Simulation summary

compound	symmetry	method	width of hyperbolic range [eV]	mean interband ε2 from 800 to 2500 nm
La2Pd3Ga4Sn	P-4m2	r²SCAN	0.00	34